Computed values

[r2SCAN+rVV10] Al2O2BrCl (Pm, #6): E_form = -2.31 eV/atom
[r2SCAN+rVV10] BaAl4Te7 (Pmn2_1, #31): magnetic moment per atom = 0.00 μ_B/atom
[evGW0 from PBE] As2S3 (P6_3cm, #185): lowest direct quasiparticle bandgap at the evGW₀ level = 2.51 eV [expt.: As2S3 (phase not stated): smallest direct gap 2.8 eV (single crystal, absorption)]
[r2SCAN+rVV10] IrSeI (C2/m, #12): volume = 25.7 Å3/atom